First-principles data

Q: What does DFT (LDA) give for a Ge-on-In substitution (Ge(In)) (site 2 of 2) in Ga₂In₄P₃Sb₃ (P1) (1 in 8)?
A: The calculated gap between the highest occupied and lowest unoccupied levels is 0.000 eV.

Q: What does mBEEF give for La₅SnTe₄ (I4/m)?
A: The N(E) within ~0.2 eV of E_F is 0.607 states/eV per atom.